Crystal	System	Functional	Remark	Average number of bonds between adsorbate and surface, N_b [per molecule]	d(Si_mol–O_surf) [Å]
OH-terminated 4H-SiC(0001), one OH per outermost Si atom	ordered monolayer of the aminosilane C11H19NSi (O-H* + R-SiMe2(NMe2) → O-SiMe2R* + HNMe2, R = benzyl), 2.44 molecules per nm², 1 per cell	rev-vdW-DF2	on the hexagonally stacked one of this polytype's two terraces	1	1.68